| crystal | space group | method | calculated band gap [eV] |
|---|---|---|---|
| tetragonal intermetallic TaFe2Pt | I-4m2 | HSEsol | 0.0 |